First-principles data

4H-SiC, Ge_Si–Mg_Si pair, Si_h–Si_k site pair, M(q = 0) = 2 μ_B, M(q = -1) = 1 μ_B by DFT (r2SCAN) (remark: the pair isn't bound at some charges; this method missed its lab check) → acceptor level (0/-) above E_v 0.44 eV, acceptor level (0/-) below E_c 2.16 eV
ZnInGaO4 [R3m], P on In's site, ordered model, charge +2, no free-carrier scattering, 1e20 defects/cm³, 300 K, relaxation-time approximation by PBEsol (partly with r2SCAN force constants) + T-matrix and Boltzmann transport (remark: the same calculation in r2SCAN missed its lab check on dopants that give free carriers; the defect's scattering is probably a little low; the real, disordered material conducts heat much less well) → phonon mean free path at 50% cumulative thermal conductivity 220 nm
Hf on Nb's site in amorphous NbN, mean over sites by PBEsol on r2SCAN geometries (remark: not checked against measurements; a learned potential made the glass; sites were chosen for an easy hop of the host's atom) → impurity–vacancy binding energy with a neighboring V_Nb (positive values mean attraction) 0.06 eV, hopping barrier to a neighbouring vacant Nb site 1.29 eV, Q − Q_self for the vacancy hop, with Nb as the self-diffusing atom (barrier difference less binding) -0.30 eV
tetragonal TiSrO3, Mn_Ti defect, total magnetic moment 3 μB for q = 0 and 4 μB for q = -1 by HISS (remark: the carrier changes its orbital on the way; depends on the cell's size; may include a distortion of the host itself; such barriers missed their lab check, and real ones can be far lower) → Marcus electron-capture barrier, q = 0 0.02 eV, ΔE_b for hole capture, q = -1 (classical, from potential energy curves along the configuration coordinate) 0.15 eV, non-radiative hole-capture barrier by Marcus theory, starting from charge state -1 0.09 eV
oxygen interstitial close to the amorphous Al2O3/amorphous InGaZn4O7 interface, depth 6.7 Å in amorphous InGaZn4O7 measured from interface 1, 2 O bonds in the +2 charge state, 1 Ga + 1 In + 2 Zn bonds in the -2 charge state by hybrid DFT (HSE06) (remark: one site in one model; a metastable level; the glass itself may hold the carrier; this method missed its lab check; includes rebonding) → configuration coordinate displacement ΔQ for the +2/+1 transition 10.0 amu^½ Å
amorphous gallium zinc oxide with an atomic Ga:Zn ratio of 2:1, Zn atom (bonded to 4 O; 2.59 Å from the defect) at an O vacancy holding one H (charge +1; as H on metal; the missing O was bonded to 2 Ga and 2 Zn; nearest metals Ga at 1.7 Å, Ga at 2.2 Å, Zn at 2.5 Å, Zn at 2.5 Å and Zn at 2.9 Å) by LAK on r2SCAN geometries (remark: such values missed their lab check; a learned potential made the glass) → ⁶⁷Zn quadrupolar coupling constant C_Q 25.8 MHz
Si dangling bond (backed by two C and one N) with added OH near the interface of nitrided SiO2 on 4H-SiC(11-20), site 0.7 Å into 4H-SiC from slab interface 2 by hybrid DFT (HSE06) (remark: one site in one model; the site was built around H, so may be tight; a lower structure may be missing; its depth differs with its charge; not checked against measurements) → passivation reaction energy (negative if exothermic) exchanging atoms with O2 molecules and H2 molecules (Fermi level at mid-gap of 4H-SiC) -4.98 eV, passivation ΔE (exothermic negative) for reaction with H2O giving off 1/2 H2, Fermi level at gap center of 4H-SiC -2.36 eV
monoclinic ZrO2 [P21/c], C on O's site next to Ti on Zr's site, charge -1, spin 1/2, on the O site with 4 Zr at a mean 2.21 Å, about C1 symmetry, nucleus: C with 1 Ti at 1.99 Å and 3 Zr at 2.26 to 2.35 Å, part of the defect and with the most spin by r2SCAN on HSE06 geometries (remark: this charge is never the stable one; in a test radical the isotropic part was over 25% off the all-electron value) → ¹³C Fermi contact term a 84.0 MHz, ¹³C anisotropic hyperfine parameter b (A∥ = a + 2b) 58.1 MHz
clean Co(0001), ordered monolayer of the carboxylic acid C12H24O3 (R-COOH → RCOO* + ½ H2, R = 11-hydroxyundecyl), areal density 5.44 nm⁻², 2-molecule supercell by rev-vdW-DF2 (remark: this kind of calculation missed its lab check; such changes were mostly too negative) → work function shift ΔΦ on coating -1.13 eV
CH3 adsorbed on Al-terminated RuAl(100) precovered with 1.9 chd per nm², 1.61 nm² cell, chd: 1,3-cyclohexadiene by r2SCAN+rVV10//rev-vdW-DF2 (remark: the same calculation in rev-vdW-DF2 missed its lab check on clean surfaces) → ΔE_ads (negative for stable adsorption) -2.16 eV
gaseous Mo(PhEt)(CO)3, name: tricarbonyl(ethylbenzene)molybdenum by G0W0@ωB97X-D3(BJ)//ωB97X-D3(BJ) (remark: not checked against measurements) → negative of the energy of occupied level 7 relative to vacuum, counted from the highest, degenerate levels grouped 13.2 eV, negative of the energy of occupied level 8 relative to vacuum, counted from the highest, degenerate levels grouped 13.6 eV, negative of the energy of occupied level 9 relative to vacuum, counted from the highest, degenerate levels grouped 13.6 eV, negative of the energy of occupied level 10 relative to vacuum, counted from the highest, degenerate levels grouped 14.2 eV, negative of the energy of occupied level 11 relative to vacuum, counted from the highest, degenerate levels grouped 14.4 eV, negative of the energy of occupied level 12 relative to vacuum, counted from the highest, degenerate levels grouped 14.7 eV
OH⁻-mediated Mo–O bond scission in the MoO3 model cluster MoO2(OH)-OMoO2OH in water, extra explicit H2O: 6, etchant: 1 mol/L, reaction type: hydrolysis by LC-ωPBE-D3(BJ)/SMD//B3LYP-D4 (remark: this method missed its lab check; the metal has fewer neighbors than in many solids, so may react far more easily than its film; the metal may hold too few waters; ωB97M-V's barriers on metals are below measured ones; forms with a further bridge, which can be much lower, were left out) → largest free energy barrier at 25 °C measured from the reactants or any preceding minimum 36.3 kJ/mol, log10 of the per-bond transition state theory rate in s⁻¹ at 25 °C in 1 M etchant 6.4
fluorinated β-Ga2O3 (010) surface with an F coverage of 11.6 nm⁻², ligand transfer F* + TiCl4 → Cl* + TiFCl3, which hands Cl to a top Ga atom (originally bonded to 3 F and 2 O; already with 1 Cl in place of as many F), 1.37 nm² surface cell by rev-vdW-DF2//r2SCAN+rVV10 (remark: not checked against measurements; the ligand ends on another atom; the surface is metastable, as it has a lower form) → reaction energy from the most strongly bound state found to the separated products 1.03 eV
AlN, Ta_i defect by hybrid DFT (HSE06) (remark: a lower state may be missing; spin-orbit coupling matters here, and is left out; less sure for a partly filled d or f shell; a charge may not be stable; the host's gap may be too narrow; this method missed its lab check) → double acceptor level (-/2-) above E_v 5.55 eV, double acceptor level (-/2-) below E_c 0.05 eV
α-cristobalite SiO2(101) with a single-silanol density of 4.9 nm⁻², reaction O-Sn(NMe2)3* + H2O2 → O-Sn(NMe2)2(OOH)* + HNMe2 (co-reactant's ligand exchange; following O-H* + Sn(NMe2)4 → O-Sn(NMe2)3* + HNMe2; the grafted Sn is bonded to one O of the surface), 1.63 nm² supercell by RPBE//r2SCAN+rVV10 (remark: not checked against measurements) → adsorption energy prior to reaction (negative values indicate binding) -0.34 eV, energy of the separated products relative to the separated reactants -0.55 eV, ΔE from infinitely separated reactants to infinitely separated products for the best of the sites tested -0.66 eV, reaction energy ΔE from non-interacting reactants to adsorbed products, desorption not included -0.44 eV, desorption energy of the gas-phase product -0.12 eV
reaction AlH(iPr-amd)* → AlH* + iPr-amd* on Al/Cu-terminated η2-CuAl(001) (axes b < c < a), iPr-amd: N,N'-diisopropylacetamidinate by optB88-vdW//rev-vdW-DF2 (remark: this method puts whole depositions too far uphill) → ΔE of reaction with adsorbates at infinite separation 0.11 eV
wurtzite GaN (0001) film sandwiched between short-circuited RuO2-terminated SrRuO3(001) electrodes, 8 cation planes, cubic perovskite SrRuO3 electrodes pseudomorphically strained to the film, single domain by spin-polarized r2SCAN+rVV10 on geometries relaxed without spin (remark: the same calculation in HSE06 missed its lab check; an electrode reconstructed; an interface reacted; in GaN, electron barriers came out too high and hole barriers too low) → E_C − E_F at the interface that the polarisation points away from 1.58 eV, E_C − E_F at the interface that the polarisation points towards 0.33 eV, depth of the valence-band maximum below the electrode Fermi level (P away from the interface) 0.75 eV, hole barrier Φ_h at the interface with positive bound polarization charge 2.00 eV
chd adsorbed on Ir(111) precovered with 2.5 Me-amd per nm², 1.61 nm² cell, Me-amd: N,N'-dimethylacetamidinate, chd: 1,3-cyclohexadiene by rev-vdW-DF2 → shortest adsorbate-to-substrate C–Ir bond distance 2.14 angstrom, r_max(C–C), adsorbate-internal bonds 1.53 angstrom
W2C [P-31m], Pt migration by the vacancy mechanism, on W's site, paired with a vacancy of W, rich limits set by the pure elements or spontaneous vacancies, ignoring other compounds by DFT (r2SCAN) (remark: this method missed its lab check; diffusion in real samples may be far faster) → W-rich activation energy for diffusion via equilibrium vacancies 4.00 eV, C-rich activation energy for diffusion via equilibrium vacancies 3.96 eV
N_O near the a-Al2O3/a-InGaZnO4 interface, within non-crystalline InGaZnO4, 6.6 Å from interface no. 2 by HISS (remark: one site in one model; a metastable level in HSE06; includes a wider rearrangement of the stack; the same calculation in HSE06 missed its lab check) → (0/-1) charge transition level above the a-InGaZnO4 VBM 1.31 eV
β-ZrF4(-111), reaction Zr(OCH3)2* + F* + CH3OH(g) → Zr(OCH3)3* + HF(g) at a top Zr atom (originally bonded to 6 F), 1.80 nm² cell by rev-vdW-DF2//r2SCAN+rVV10 (remark: not checked against measurements; a state may be metastable) → reaction energy of the ligand uptake step 0.39 eV
amorphous indium zinc oxide with an atomic In:Zn ratio of 2:1, In atom (bonded to 6 O; 3.95 Å from the defect) at an O vacancy holding one H (charge -1; as H on metal; the missing O was bonded to 3 In; nearest metals In at 1.7 Å, In at 1.9 Å, In at 2.2 Å, In at 3.3 Å and In at 3.7 Å) by HSE06 on r2SCAN geometries (remark: such values missed their lab check, which had only other elements; a learned potential made the glass; it may ionize in a larger cell; metals trap two of the electrons, and in HSE06 such forms are almost never as stable as charge +1; the sign means little, as η is near 1) → indium-115 quadrupolar coupling C_Q 109 MHz
aqueous reaction SiF3-N(SiH3)2 + F⁻ (Si–N cleavage, SiN_x cluster model), no further explicit solvent waters, etchant at 1 M, associative pathway by ωB97M-V/SMD//B3LYP-D4 (remark: this method missed its lab check; with so few waters the separated reactants lie too high, so the etchant seems too reactive) → electronic energy change on forming the reactant complex from the isolated reactants -3.9 kJ/mol, electronic energy of the first transition state (Si-F bond formation) relative to the separated reactants -5.1 kJ/mol, ΔE_elec of the intermediate (adduct) vs. separated reactants -154.0 kJ/mol, electronic energy of the post-reaction complex with respect to the separated reactants 26.9 kJ/mol
Mg at the coincidence interface of Ir(111) with Al-terminated α-Al2O3(0001), one solute atom per 0.77 nm², matched at 3:1 surface cells, rotated by 30°, Al2O3 strained by -1.1% and -1.1% by RPBE (remark: not checked against measurements; an idealized interface, with no sites tried inside the Al2O3; the cell's two interfaces act on each other across the thin layer) → ΔE_seg for the most stable segregation site, bulk Ir substitutional reference (negative = attractive) -0.47 eV